Y3Se2S2 in C2/m was studied in phonons alone in r2SCAN, at 300 K, where its electron MFP at room temperature (r²SCAN, incl. SOC correction if any) equals 8.6 nm and its phonon contribution to the electrical resistivity at room temperature at the r2SCAN level, with any spin-orbit coupling (SOC) correction included equals 38.42 micro-ohm cm.